Computed values

[MACE-MPA-0 (machine-learned potential)] tetragonal Ti2CrZn intermetallic [P4/mmm, no. 123]: lowest optical phonon at the zone centre (negative if imaginary) = 115.4 cm⁻¹
[rev-vdW-DF2] tetragonal H8Si [I-4m2, no. 119], at 2 GPa: lowest optical phonon at the zone centre (negative if imaginary) = 87.00 cm⁻¹
[PET-OMat-S (machine-learned potential)] trigonal PbMn2F6 (lead manganese fluoride) [P-31m, no. 162]: lowest optical phonon at the zone centre (negative if imaginary) = 76.25 cm⁻¹
[MACE-MPA-0 (machine-learned potential)] tetragonal URhGa5 intermetallic [P4/mmm, no. 123], uniaxial strain ε = +1.6% along [100]: lowest optical phonon at the zone centre (negative if imaginary) = 95.59 cm⁻¹
[DFT (PBEsol)] cubic Cd3GeTe4 [Pm-3m, no. 221]: lowest optical phonon at the zone centre (negative if imaginary) = -65.85 cm⁻¹
[SevenNet-0 (machine-learned potential)] Re4CrSi3 [I4/mcm]: lowest optical phonon at the zone centre (negative if imaginary) = -47.39 cm⁻¹
[DFT (PBEsol)] orthorhombic Ba3SnO4 (barium tin oxide) [Pmm2, no. 25]: lowest optical phonon at the zone centre (negative if imaginary) = 57.39 cm⁻¹
[DFT (PBEsol)] tetragonal GeSb2Se4 [I-4m2, no. 119]: lowest optical phonon at the zone centre (negative if imaginary) = -107.8 cm⁻¹
[PET-MAD-S 1.6 (machine-learned potential)] hexagonal Cs4PRb2Sb [P-6m2, no. 187]: lowest optical phonon at the zone centre (negative if imaginary) = 31.68 cm⁻¹
[MACE-MPA-0 (machine-learned potential)] orthorhombic CuRhNi2Al2 intermetallic [Amm2, no. 38]: lowest optical phonon at the zone centre (negative if imaginary) = 123.7 cm⁻¹
[DFT (PBEsol)] trigonal BGaN2 [P3m1, no. 156], +1% equibiaxial strain in (0001): lowest optical phonon at the zone centre (negative if imaginary) = 259.0 cm⁻¹, mean electronic relative permittivity = 5.466, long-wavelength refractive index (mean over directions) = 2.338, birefringence (extraordinary less ordinary index) = 0.059
[rVV10] trigonal Hf2S2Se4V [P-3m1, no. 164]: lowest optical phonon at the zone centre (negative if imaginary) = 19.52 cm⁻¹
[r2SCAN meta-GGA] tetragonal O2Si [I41/amd, no. 141], initial structure: anatase: lowest optical phonon at the zone centre (negative if imaginary) = 354.7 cm⁻¹, mean electronic relative permittivity = 3.073, long-wavelength refractive index (mean over directions) = 1.753, birefringence (extraordinary less ordinary index) = 0.017 [expt.: O2Si (amorphous): electronic permittivity = 2.25; O2Si (phase not stated): size of the birefringence = 0.009; O2Si (tridymite): refractive index = 1.47 (average)]
[PET-OMat-S (machine-learned potential)] Fe2Pt3Ni3 [Cm]: lowest optical phonon at the zone centre (negative if imaginary) = 56.62 cm⁻¹
[MACE-MPA-0 (machine-learned potential)] Mn2Co3Ni5 [P4/mmm]: lowest optical phonon at the zone centre (negative if imaginary) = 67.26 cm⁻¹
[PET-OMat-S (machine-learned potential)] orthorhombic Ge6Si5Sn [C222, no. 21]: lowest optical phonon at the zone centre (negative if imaginary) = 71.33 cm⁻¹
[DFT (PBEsol)] tetragonal Fe5Zn4Si (iron zinc silicide) [P4/mmm, no. 123]: lowest optical phonon at the zone centre (negative if imaginary) = 72.33 cm⁻¹
[HSE06+D3] monoclinic C7H9N [C2/c, no. 15], at 3 GPa: lowest optical phonon at the zone centre (negative if imaginary) = 60.69 cm⁻¹
[PET-OMat-S (machine-learned potential)] rhombohedral Be3HgZn3S7 (beryllium mercury zinc sulfide) [R3m, no. 160]: lowest optical phonon at the zone centre (negative if imaginary) = 28.43 cm⁻¹
[DFT (PBEsol)] hexagonal CoPdS2 (cobalt palladium sulfide) [P-6m2, no. 187]: lowest optical phonon at the zone centre (negative if imaginary) = 88.25 cm⁻¹
[DFT (PBEsol)] cubic CoPt7 intermetallic [Fm-3m, no. 225]: lowest optical phonon at the zone centre (negative if imaginary) = 76.61 cm⁻¹
[rVV10] monoclinic C12F8N4O2 [C2/m, no. 12]: lowest optical phonon at the zone centre (negative if imaginary) = -59.36 cm⁻¹
[PET-OMat-S (machine-learned potential)] Hf2Ta3Si4 [P21/c]: lowest optical phonon at the zone centre (negative if imaginary) = 95.61 cm⁻¹
[r2SCAN meta-GGA] monoclinic C13H11Br2N2Sb [Cm, no. 8], at 2 GPa: lowest optical phonon at the zone centre (negative if imaginary) = 57.35 cm⁻¹, mean electronic relative permittivity = 3.796, long-wavelength refractive index (mean over directions) = 1.948
[DFT (PBEsol)] monoclinic BaMg2O7Si2 [C2/c, no. 15], +1.5% equibiaxial strain in (001): lowest optical phonon at the zone centre (negative if imaginary) = 54.23 cm⁻¹
[GFN1-xTB (tight binding)] rhombohedral In2Ga5N7 (indium gallium nitride) [R3m, no. 160]: lowest optical phonon at the zone centre (negative if imaginary) = 39.62 cm⁻¹
[PET-OMat-S (machine-learned potential)] rhombohedral KIn2TiCl6 (potassium indium titanium chloride) [R3, no. 146]: lowest optical phonon at the zone centre (negative if imaginary) = 33.99 cm⁻¹
[SevenNet-l3i5 (machine-learned potential)] orthorhombic CaInNO [Pca21, no. 29]: lowest optical phonon at the zone centre (negative if imaginary) = 77.18 cm⁻¹
[MACE-MPA-0 (machine-learned potential)] VRuIrSi3 [Pmm2]: lowest optical phonon at the zone centre (negative if imaginary) = 92.52 cm⁻¹
[SevenNet-l3i5 (machine-learned potential)] orthorhombic FeCo3Ge (iron cobalt germanide) [Cmcm, no. 63]: lowest optical phonon at the zone centre (negative if imaginary) = 61.62 cm⁻¹
[PET-OMat-S+D3(BJ) (machine-learned potential)] YAlCl6 [C2]: lowest optical phonon at the zone centre (negative if imaginary) = 57.64 cm⁻¹
[rVV10] orthorhombic S4Se4TaW3 [Imm2, no. 44]: lowest optical phonon at the zone centre (negative if imaginary) = 19.80 cm⁻¹